DFT results

Calculations on Fe2Co3Si (space group P-3m1) with DFT-r2SCAN yield a density of 7.86 g/cm³, an energy above competing phases of 15 meV/atom, a cohesive energy of 5.02 eV/atom and a states at Fermi level of 0.22 per eV per atom.
Calculations on Y2Te3 (space group Fddd) with r²SCAN+rVV10 yield a density of 5.38 g/cm³, an energy above competing phases of -86 meV/atom and a cohesive energy of 4.92 eV/atom.
Calculations on VSe2 (space group P6_3/mmc) with optB88-vdW yield a density of 5.65 g/cm³, an energy above competing phases of -54 meV/atom and a states at Fermi level of 0.48 per eV per atom.
Calculations on ScTiN2 (space group R-3m) with r²SCAN+rVV10 yield a density of 4.90 g/cm³, an energy above competing phases of -2 meV/atom, a cohesive energy of 6.83 eV/atom and a states at Fermi level of 0.32 per eV per atom.
Calculations on FeTi15S32 (space group C2) with DFT-r2SCAN yield a density of 3.17 g/cm³, an energy above competing phases of 39 meV/atom, a cohesive energy of 4.93 eV/atom and a states at Fermi level of 0.03 per eV per atom.
With DFT-r2SCAN, we obtain for WSi (space group P4/nmm) a density of 12.59 g/cm³, an energy above competing phases of 6 meV/atom, a cohesive energy of 6.55 eV/atom and a states at Fermi level of 0.19 per eV per atom.
With DFT-r2SCAN, we obtain for PtIn (space group P63/mmc) a density of 12.66 g/cm³, an energy above competing phases of -34 meV/atom, a cohesive energy of 4.67 eV/atom and a states at Fermi level of 0.30 per eV per atom.
With DFT-r2SCAN, we obtain for LaNiZn (space group P-62m) a density of 7.38 g/cm³, an energy above competing phases of 7 meV/atom, a cohesive energy of 3.70 eV/atom and a states at Fermi level of 0.70 per eV per atom.
Calculations on Bi24PtAs7S48 (space group P1) with r²SCAN+rVV10 yield a density of 5.91 g/cm³, an energy above competing phases of 60 meV/atom and a cohesive energy of 3.29 eV/atom.
With DFT-r2SCAN, we obtain for Ca4ReN4 (space group P-1) a density of 4.85 g/cm³, an energy above competing phases of 76 meV/atom and a cohesive energy of 4.82 eV/atom.
With DFT-r2SCAN, we obtain for CeRhAl4Si2 (space group P4/mmm) a density of 4.74 g/cm³, an energy above competing phases of -51 meV/atom, a cohesive energy of 4.81 eV/atom and a states at Fermi level of 0.31 per eV per atom.
With r²SCAN+rVV10, we obtain for La3AgSnS7 (space group P6_3) a density of 5.09 g/cm³, an energy above competing phases of -7 meV/atom and a cohesive energy of 5.16 eV/atom. As measured, it has a density of 5.158 g/cm³ (hexagonal, X-ray density).